DFT results

formula	symmetry	functional	calculated E_g^SOC [eV]
Mg7Ga8SnSe12S8	Pc	HSE06+D3	0.64